Calculated properties

crystal; symmetry; case; method; remark; result
As substitutional at the Se site of freestanding single-layer 1T-HfSe2; -; -; r²SCAN+rVV10; "depends on the cell's size; a lower bound, as the guest's own compounds aren't counted; not checked against measurements"; "neutral-state formation energy at Hf-rich chemical potentials, with solid arsenic as the As source 0.18 eV; neutral-state formation energy at Se-rich chemical potentials, with solid arsenic as the As source 2.38 eV"
amorphous ternary oxide containing gallium and zinc in a mole ratio of 1 to 2; -; "O atom (bonded to 1 Ga and 3 Zn; 3.09 Å from the defect) at interstitial H (charge -1; as a hydroxyl; nearest metals Ga at 2.5 Å, Zn at 2.6 Å, Zn at 2.7 Å, Zn at 2.8 Å and Ga at 2.8 Å)"; HSE06 on r²SCAN geometries; "such values missed their lab check; a learned potential made the glass; metals trap two of the electrons, and in HSE06 such forms are almost never as stable as charge +1"; ¹⁷O quadrupole coupling constant (C_Q) -3.79 MHz
α-quartz SiO2; P3221; Ge replacing Si neighboring interstitial F (Ge_Si–F_i), in its lowest form at each charge; DD-r²SCAN; not checked against measurements; "lowest eigenvalue of the elastic dipole tensor in charge state -1, with the Fermi level at the VBM (positive for lattice expansion) 0.7 eV; middle eigenvalue of the elastic dipole tensor, charge state -1, EF at the valence band maximum (positive for lattice expansion) 5.8 eV; largest eigenvalue of the defect force-dipole tensor at charge -1, with the Fermi level at the valence band edge (positive when the defect expands the lattice) 9.3 eV"
amorphous ternary oxide containing indium and gallium in a mole ratio of 1 to 2; -; "O atom (bonded to 3 Ga; 3.30 Å from the defect) at interstitial H (charge -1; as H on metal; nearest metals Ga at 1.5 Å, Ga at 2.8 Å, Ga at 3.0 Å, Ga at 3.3 Å and In at 3.4 Å)"; LAK on r²SCAN geometries; "such values missed their lab check; a learned potential made the glass; usually not the lowest form at this charge"; ¹⁷O quadrupole coupling constant (C_Q) 5.75 MHz
Ge(100)-(2×1), with one OH and one H on each dimer, and every OH on the same side of the row; -; "O atom (in HO4Ru; bonded to Ru, and to Ge of the surface) of reacted RuO4 (turned into HO4Ru (with H from the slab, on Ge)), coverage 0.78 per nm²"; PBEsol ΔSCF on r²SCAN+rVV10 geometries; "its lab check passed, but had no case like this; other products may be lower"; O 1s core-level binding energy (CLBE, from the surface's pre-adsorption vacuum level, aligned to one measured peak) 534.78 eV
gallium nitride GaN; -; Si replacing Ga neighboring interstitial N (Si_Ga–N_i), charge +1, spin 1/2, about Cs symmetry, nucleus: N with 4 Ga at 1.92 to 1.95 Å, 2.85 Å from the atom with the most spin, mean of 2 alike; DFT-HSE06; -; "¹⁴N A-tensor eigenvalue of smallest magnitude 3.16 MHz; principal component of A(¹⁴N) with the second-largest magnitude 3.19 MHz; largest-magnitude principal value of the ¹⁴N hyperfine tensor 6.86 MHz; core spin-polarisation contribution to the ¹⁴N Fermi contact term -1.04 MHz"
Al7BN8; Cm; interstitial Co (Co_i), an ordered alloy; DD-RSH-CAM; "a lower state may be missing; this method missed its lab check"; "highest thermodynamically stable charge state 2 e; lower end of the stable charge-state range 0.00 e"
amorphous Ga-Zn oxide (Ga:Zn = 1:1); -; O atom (bonded to 1 Ga and 2 Zn at 1.82 to 1.94 Å) (the lower in coupling of 2 such), defect-free, quenched sample 5; LAK on r²SCAN geometries; "such values missed their lab check; a learned potential made the glass"; ¹⁷O quadrupole coupling constant (C_Q) 4.63 MHz